DFT results

Ca₅Si₂N₆ in C2/m, No. 12
functional: an estimate of Ce³⁺'s light (r2SCAN+U ΔSCF and a learned potential's force constants)
remark: in a strongly distorted host
predicted Stokes shift ΔS of the Ce³⁺ activator: 0.26 eV
predicted full width at half maximum of each of the two Ce³⁺ emission sub-bands at 300 K: 215 meV

RbSeS in P1̄, No. 2
functional: r2SCAN+rVV10
ΔEf: -0.78 eV/atom

Rb₂BeO₂ in P2₁/c, No. 14
functional: r2SCAN
calculated density: 3.88 g/cm^3
energy relative to competing phases: 25 meV atom⁻¹
E_coh per atom: 4.13 eV/atom

HfNi in Pmma
functional: r2SCAN
current spin polarisation (positive for majority spin): 0.00 %
min. plasma freq. over all directions: 3.27 eV
maximum directional plasma frequency ωp,max: 5.25 eV
electron mean free path–resistivity product λρ_0: 13.3 10⁻¹⁶ Ω m²
resistivity–mean free path product along the most favorable axis: 9.6 10⁻¹⁶ Ω m²
product of bulk resistivity and mean free path along the least favourable axis: 21.5 10⁻¹⁶ Ω m²

BaTiW₂₉Al₄Ge₂B₃₂ in Cm, No. 8
functional: r2SCAN
volume: 11.3 Å³/atom

ordered GeTe₀.₅Se₀.₅ in C2/m, No. 12
functional: r2SCAN+rVV10
calculated density: 5.58 g/cm^3
energy relative to competing phases: 9 meV atom⁻¹
E_coh per atom: 3.48 eV/atom
D(EF): 0.07 per eV per atom

Y₄O₅Se in P3̄m1, No. 164
functional: r2SCAN
volume: 15.3 Å³/atom

calcium fluosilicate in P3̄1c, No. 163
functional: HSE06
calculated bandgap: 10.15 eV

NaYAgScO₄ in P2₁/m, No. 11, He interstitial
functional: r2SCAN
He-induced change in net cell magnetic moment (one atom added): 0.00 μB

HfCoGe in Pnma, (210) surface
functional: r2SCAN
specific surface energy: 1.96 J/m^2

BeAlB₃O₇ in C222₁, No. 20
functional: HSE06
calculated lowest direct bandgap: 7.84 eV
calculated density: 3.40 g/cm^3
energy relative to competing phases: 50 meV atom⁻¹

Li₂ZnF₄ in P4₁22, No. 91
functional: r2SCAN+U, scaled to measurement
Mn²⁺ luminescence energy from r2SCAN+U: 1.95 eV

Heusler Ru₂TiAl, (110) face
functional: learned potential, on a structure that it relaxed and DFT didn't
ML-potential ΔE_ads(CO) on the ML-relaxed, not DFT-relaxed, structure: -1.93 eV

NbMoC in P4/nmm, No. 129, (001) face
functional: RPBE
RPBE E_ads(H₂, molecular): -0.08 eV

Mo₁₇O₂₄ in R3̄, No. 148, (0001) face, on: cation, u: Mo 1.5
functional: r2SCAN+U with 1.5 eV on Mo
adsorption energy of CO at a cation site: -1.76 eV
adsorption energy of H₂O at a cation site: -1.55 eV
ΔΔE_ads(CO − H₂O) at a metal/metalloid ion site: -0.22 eV

Ga₃O₃N in R3̄m, No. 166, (101̄0) face
functional: r2SCAN
remark: may be polar
specific surface energy: 2.34 J/m^2